First-principles data

| crystal | functional | remark | log10 of the forward rate constant in s⁻¹ (200 °C, per site at unit coverages) | log10 of the forward rate constant in s⁻¹ (300 °C, per site at unit coverages) | log10 of the forward rate constant in s⁻¹ (400 °C, per site at unit coverages) | log10 of the backward rate constant in s⁻¹ (300 °C, per site at unit coverages) |
|---|---|---|---|---|---|---|
| reaction Ir(EtCp)* + O* → Ir* + cyclo[C(CH2CH3)(O)CHCHCHCH]* on Ir(111) | harmonic transition-state theory on optB88-vdW//rev-vdW-DF2 | the same calculation in rev-vdW-DF2 missed its lab check on barriers; the saddle is only one stage's, and another may be higher; the barrier may be too low, as DFT didn't follow the whole path; DFT didn't follow the whole path | -12.5 | -8.4 | -5.5 | 3.6 |